h-BN (space group P63/mmc), N on B's site next to N on B's site, at the measured lattice, charge -1, spin 1/2, about C1 symmetry, nucleus: B with 3 N at 1.43 to 1.44 Å, 2.43 Å from the atom with the most spin by PBEsol on HSE06 geometries (remark: a lower, rearranged state exists) -> isotropic ¹¹B hyperfine coupling constant 12.5 MHz, dipolar hyperfine coupling T of ¹¹B (A∥ = a_iso + 2T) 1.68 MHz, nuclear quadrupole coupling constant of ¹¹B 3.29 MHz, atomic spin population (Voronoi partitioning) 0.010 electrons